r2SCAN + one-dimensional multiphonon theory with HSE06 coupling gives a pair made of fluorine in an interstitial position and hydrogen in an interstitial position in monoclinic HfO₂ (N↑ − N↓ equivalent to 1 μB at q = -1 and 0 μB at q = -2, higher-lying local minimum at q = -1) (remark: one charge is never the lowest (negative U); the pair isn't bound at some charges; the host also self-traps holes; from an extrapolated curve; other routes probably dominate; near or past the s-wave limit, so it only shows fast capture; depends on where the coupling is taken; such values missed their lab check badly, and real capture can be far faster) a σ_p (direct multiphonon, 300 K, q = -2) of 5.6e-14 cm².